Simulation summary

aluminium nitride, Ca_Al-Zn_Al complex, charge 0, spin 1, about C1 symmetry, nucleus: Zn with 4 N at 1.98 to 2.04 Å, part of the defect, 3.96 Å from the atom with the most spin; r2SCAN on HSE06 geometries; ⁶⁷Zn quadrupolar coupling constant CQ: 22.1 MHz; local spin population from Voronoi analysis: 0.037 electrons
amorphous In-Ga-Zn-O (In:Ga:Zn = 1:4:1), Ga atom (bonded to 4 O; 3.99 Å from the defect) at an O vacancy (charge 0; the missing O was bonded to 1 In, 1 Ga and 1 Zn; nearest metals Ga at 1.5 Å, In at 1.6 Å, Zn at 2.2 Å, Ga at 3.3 Å and Ga at 3.6 Å); r2SCAN meta-GGA (remark: such values missed their lab check; a learned potential made the glass); ⁷¹Ga quadrupolar coupling constant C_Q: -14.7 MHz; electric-field-gradient (EFG) asymmetry η: 0.53
α-cristobalite SiO2(101) surface with 4.9 single silanols/nm², etch step (*NH)2(*O)SiF + HF(g) + HF(g) → (*NH)2SiF2 + *OH + HF(g) (HF breaking the Si-O back bond, with a second HF as the proton's relay; NH in place of two of the site's O neighbours), periodic slab with a lateral area of 1.63 nm²; HSE06-D3(BJ)//r2SCAN+rVV10 with a ωB97M-V cluster correction (remark: r2SCAN+rVV10 missed its lab check on barriers; a higher saddle may lie on the way; the saddle covers only a later part of the step); activation barrier relative to the adsorbed reactants: 2.08 eV; ETS (relative to separated reactants): 0.76 eV
monoclinic HfO2 in P21/c, In on Hf's site next to S on O's site, charge 0, spin 1/2, on the O site with 3 Hf at a mean 2.08 Å, about C1 symmetry, nucleus: S with 1 In at 2.36 Å, 2 O at 2.36 to 2.62 Å and 3 Hf at 2.46 to 2.84 Å, part of the defect and with the most spin; DD-PBE0 on HSE06 geometries (remark: this charge is never the stable one; the isotropic part lacks core polarization); isotropic component of the sulfur-33 hyperfine interaction: 35.0 MHz; ³³S axial hyperfine coupling constant b (where A∥ = a + 2b): 50.1 MHz
Cu(Me-amd) + Cl → Cu(CH3NC(CH2)NCH3) + HCl in the gas phase, Me-amd: N,N'-dimethylacetamidinate; ωB97X-D3(BJ); C–H bond distance (reacting bond, first reactant): 1.10 angstrom; Mayer bond order of the reacting C-H bond in the first reactant: 0.94; atomic charge of Cu in the first reactant from Hirshfeld population analysis: 0.38 e; net atomic charge on the first reactant's reaction-site C from Hirshfeld population analysis: -0.11 e
non-crystalline In-Ga oxide of metal composition In:Ga = 3:1, O atom (bonded to 3 In and 1 Ga; 3.06 Å from the defect) at interstitial H (charge +1; as a hydroxyl; nearest metals Ga at 2.4 Å, In at 2.6 Å, In at 2.7 Å, In at 3.4 Å and In at 3.6 Å); r2SCAN meta-GGA (remark: such values missed their lab check; a learned potential made the glass); C_Q(¹⁷O): 2.53 MHz; electric-field-gradient (EFG) asymmetry η: 0.44
rutile GeO2 with 0.9 substitutions per nm² (2 F for one O) on its originally clean (110) facet, lateral cell area of 1.07 nm²; r2SCAN+rVV10 (remark: sensitive to the slab's thickness); change in the vacuum level from the unmodified surface, with potentials aligned deep in the slab: 0.24 eV
NH2/H-terminated GaN(10-10) (one NH2 on each top-layer Ga, one H on each top-layer N), surface N atom (bonded to 3 H and Ga; donating an H bond to N, donating an H bond to O; 0.1 Å above the adsorbate-free surface's top heavy atom) beside reacted acetic acid (split into C2H3O2 (with no bond to the surface) and H (on N)), surface coverage 1.01 nm⁻²; r2SCAN on r2SCAN+rVV10 geometries (remark: other products may be lower); ground-state q_Bader(N): -1.38 e; atoms-in-molecules (AIM) charge on N with the core vacancy present and its charge counted: -1.32 e